First-principles data

Formula, Symmetry, Method, B0 [GPa]
Li6MgF8, Fm-3m, DFT-r2SCAN, 62
Mn3Ga2Al2, C2/m, DFT-r2SCAN, 99
Fe4Ni3PtSi16, P4/mmm, DFT-PBEsol, 184
ZnZrN2, I41/amd, DFT-r2SCAN, 179